First-principles data

Ga4MgSr in #187, (11-20)-oriented surface, film 11.0 angstroms in thickness
functional: HISS
electronic density of states near the Fermi level (within about 0.2 eV): 0.384 states/eV per atom

WHfMn2O8 in #65, (010)-oriented surface, film 7.0 angstroms in thickness
functional: PBEsol
remark: not the ground state
magnetic moment: 0.7 μB per atom

AlIrMnNb in #216, (110)-oriented surface, film 6.4 angstroms in thickness
functional: PBEsol
E_vac − EF: 4.6 eV

Zn5Pd4Rh in #123, (101)-oriented surface, film 11.9 angstroms in thickness
functional: HISS
remark: doubtful: it includes the strain energy of another functional's geometry
γ_surf: 1.8 J/m²

Cd6TeSe5 in #1
functional: MACE-MPA-0 (machine-learned potential)
V/N: 28 Å³ per atom

Nb2RhCo in P4/mmm, neutral Nb-on-Co antisite, 32-atom cell
functional: r²SCAN
electronic density of states near the Fermi level (within about 0.4 eV): 0.886 states/eV per atom

La3NOS2 in C2/m, (110) surface, 7.8 Å film
functional: r2SCAN+D3(BJ)
calculated smallest valence-to-conduction band gap at the same k-point: 2.445 eV

SrCa5Ir2O12 in P1
functional: sX-LDA
remark: doubtful: the cells may be in different spin or electronic states, so their differences needn't come from the stated change
calculated Eg: 1.7 eV